We ran r2SCAN+rVV10 on the reaction PH3(g) → PH2* + H* (dissociative adsorption) at two neighbouring atoms of a step's edge (bare C and bare C) on otherwise H-passivated 4H-SiC(0001) surface with bilayer-high steps (2.62 nm² cell) and found that its TS distance between the P and C atoms that become bonded is 1.79 Å, its TS distance between the H and C atoms that become bonded is 1.90 Å, its d(P–H) at the TS (bond cleaved) is 1.53 Å and its lower bound on the imaginary frequency of the transition state is 678 cm⁻¹.